Simulation summary

Formula; System; Method; Wiberg bond order from W to the ligand's alcohol O; Wiberg bond order from W to the ligand's alcohol OH; W–oxo Wiberg bond index; Wiberg index for the tungsten–hydroxide bond; W–OH2 Wiberg bond index
[WO2(C2H5O2)(OH)(H2O)] in aqueous solution; "distorted octahedral, singlet, ligand bound by 1 alcohol O and 1 alcohol OH, protonated at coordinated alcohol O; ligand, in any protonation state: ethylene glycol"; ωB97M-V/SMD//B3LYP-D4 with no outer waters; 0.76; 0.21; 1.64; 0.76; 0.19